DFT results

According to HSE06+SOC, holes in marcasite FeTe$_2$ [Pnnm] has a Seebeck coefficient at 900 K and a carrier concentration of 1e+18 cm⁻³ of 551 μV K⁻¹, a Seebeck coefficient at 900 K and a carrier concentration of 1e+19 cm⁻³ of 378 μV K⁻¹, a Seebeck coefficient at 900 K and a carrier concentration of 1e+20 cm⁻³ of 192 μV K⁻¹ and a Seebeck coefficient at 900 K and a carrier concentration of 1e+21 cm⁻³ of 62 μV K⁻¹.
At the r²SCAN level, the 197Au Mössbauer spectrum of Ti$_3$Au$_4$In [P4/mmm] shows an Au Mössbauer ΔE$_Q$ of 0.69 mm/s, an electric field gradient V$_{zz}$ at Au of 6.18 ×10²¹ V/m² and an Au quadrupolar asymmetry parameter η$_Q$ of 0.59.
According to r2SCAN+SOC, holes in InTe$_2$Se [P2$_1$/m] (remark: The undoped crystal's own electrons and holes change the coefficient by 10 μV/K or more up to 10²¹ per cm³ at 300 K, up to 10²¹ at 600 K and up to 10²¹ at 900 K, and the second set's often at heavier doping and lower temperature too. Those values, of which some even have their sign reversed, hang on the overlap, and on giving electrons and holes the same relaxation time. r2SCAN can close a real gap) has a Seebeck coefficient at 300 K and a carrier concentration of 1e+20 cm⁻³ of 0 μV K⁻¹.
According to r2SCAN with HSE06 band edges, the point defect $\mathrm{Ge_{i}}$ in CaGeO$_3$ perovskite [Pnma] (in the growth regime where the defect forms most readily) (remark: further charges may be stable) has a defect formation energy E^f for a mid-gap Fermi level of 3.62 eV.
At the r2SCAN+rVV10 level, AuSn$_3$P [P2$_1$/m] shows an electric field gradient V$_{zz}$ at Au of -15.5 ×10²¹ V/m², an Au quadrupolar asymmetry parameter η$_Q$ of 0.29, an abs(C$_Q$) for Au of 205 MHz and a highest nuclear quadrupole resonance frequency of gold of 104 MHz.
At the r²SCAN level, La$_2$Co$_2$In [Immm] shows an antiferromagnetic-to-paramagnetic transition temperature of 132 K.
At the r2SCAN+SOC level, elpasolite K$_2$NaFeF$_6$ shows a Fe orbital moment for magnetization along the c axis of 0.011 μB and an orbital magnetic moment of iron with spins along the a axis of 0.011 μB.
At the r2SCAN with HSE06 band edges level, the point defect $\mathrm{Ti_{Nb}}$ in LiNb$_3$O$_8$ [Cmcm] (4c position, (x, y, z) = (0, 0.26, 0.25), growth chemical potentials minimizing the defect's E$_{form}$) shows a defect formation energy at the valence band maximum (q = +2) of -0.99 eV and a defect formation energy at the valence band maximum (q = -1) of 3.13 eV.
At the r²SCAN level, a-NiZrB (atomic ratio Ni:Zr:B = 61:27:12) (remark: a learned potential made the glass; the density missed its lab check) shows a Young's modulus of elasticity of 118.257 GPa, a mean coordination by solid-angle shells of 11.623 and a mean bond length by solid-angle shells of 2.611 Å.
At the r2SCAN+SOC level, Ni$_8$Ir$_2$Zn [C2/m] shows an Ir orbital moment for magnetization along [0.35 0 1] of 0.091 μB and an Ir orbital moment for magnetization along [−0.65 0 1] of 0.112 μB.
According to r²SCAN, Y2BiIrO8 [Cmmm] has an electric field gradient V$_{zz}$ at Ir of -5.91 ×10²¹ V/m², an Ir quadrupolar asymmetry parameter η$_Q$ of 0.40, an abs(C$_Q$) for Ir of 117 MHz and a highest nuclear quadrupole resonance frequency of iridium of 59.8 MHz.
At the r²SCAN level, Y$_2$Ir$_2$Zn$_3$ [C2/m] shows an electric field gradient V$_{zz}$ at Ir of 25.1 ×10²¹ V/m², an Ir quadrupolar asymmetry parameter η$_Q$ of 0.79, an abs(C$_Q$) for Ir of 494 MHz and a highest nuclear quadrupole resonance frequency of iridium of 272 MHz.
According to r2SCAN+SOC, Mn$_2$NiAl [I$\bar{4}$m2] has a MAE per unit volume of 0.52 MJ/m³ and a magnetic anisotropy energy (MAE) of 0.082 meV per magnetic atom.
At the r²SCAN level, Ba$_3$Sr$_2$Pt [Immm] shows a worst-axis resistivity scaling figure of merit ρ$_0$ × λ of 74.1 ×10⁻¹⁶ Ω m².
At the r2SCAN+SOC level, Ni$_4$Pt$_5$Ag [P4/mmm] shows a MAE per unit volume of -1.08 MJ/m³ and a magnetic anisotropy energy (MAE) of -0.23 meV per magnetic atom.
According to r2SCAN with HSE06 band edges, the point defect $\mathrm{Mn_{Ge}}$ in titanite-type CaGe$_2$O$_5$ [C2/c] (4e (0, 0.69, 0.25)) has an E$_{ZPL}$ (hole capture, initial charge 0) of 2.33 eV, a structural relaxation energy after a defect of charge 0 captures a hole of 1.19 eV, a mean phonon energy ħω for hole capture at q = 0 of 68 meV, a S (Huang–Rhys, lower bound) for h⁺ capture at q = 0 of 17.5, a classical energy barrier for hole capture by multiphonon emission at charge 0 of 0.28 eV and an emission peak energy for radiative hole capture in charge state 0 of 1.14 eV.